{"compound": "low-density amorphous structure of InGaZnO4 at 4.75 grams per cubic centimetre", "system": "O atom (neighbours Zn at 1.95 Å (which has 4 O), Zn at 2.00 Å (4 O), Zn at 2.05 Å (4 O), In at 2.06 Å (6 O)), undefected host, quenched structure no. 3, broadening width 1 eV, energies corrected to reproduce the experimental peak in ZnO", "method": "r2SCAN with half a core hole", "remark": "such values missed their lab check; a learned potential made the glass", "O K-edge XAS peak position (5th of 5 peaks) [eV]": 546.7}
{"compound": "amorphous In-Ga-Zn oxide (In:Ga:Zn = 1:3:6)", "system": "O atom (neighbours Ga at 1.78 Å (which has 4 O), Ga at 1.80 Å (4 O), Zn at 2.16 Å (5 O)), defect-free, quenched sample 2, 1 eV broadening, energy scale calibrated to ZnO's measured peak", "method": "r2SCAN with half a core hole", "remark": "such values missed their lab check; a learned potential made the glass", "O K-edge XAS peak position (5th of 5 peaks) [eV]": 546.1}
{"compound": "amorphous indium gallium oxide with an atomic In:Ga ratio of 1:1", "system": "O atom (neighbours Ga at 1.85 Å (which has 5 O), In at 2.02 Å (6 O), In at 2.22 Å (6 O)), undefected host, quenched structure no. 2, broadening width 1 eV, energies corrected to reproduce the experimental peak in ZnO", "method": "r2SCAN with half a core hole", "remark": "such values missed their lab check; a learned potential made the glass", "O K-edge XAS peak position (5th of 5 peaks) [eV]": 546.1}